formula; symmetry; system; functional; remark; result
orthorhombic K2TlCl3; Immm; biaxial ε_∥ = +1%, (100) plane; SevenNet-0 (machine-learned potential); -; frequency of the lowest Γ-point optical mode (negative values denote imaginary frequencies) 35.03 1/cm
rhombohedral MgHfN2; R-3m; -; LAK; -; average volume per atom 11.3 Å³ per atom
trigonal Li2BaTe2; P-3m1; -; r2SCAN; -; average volume per atom 31.5 Å³ per atom
BeHg4STe4; Imm2; -; LDA; doubtful: it includes the strain energy of another functional's geometry; ΔH_f -0.16 eV per atom